{"formula": "LiCuIn2Te4", "sg": "I-42m", "xc": "GGA-PBEsol", "remark": "without LO-TO splitting", "highest zone-center phonon frequency [cm-1]": 349}
{"formula": "Sn2Si3C3", "sg": "Pm", "xc": "r²SCAN", "remark": "without LO-TO splitting", "highest zone-center phonon frequency [cm-1]": 1000}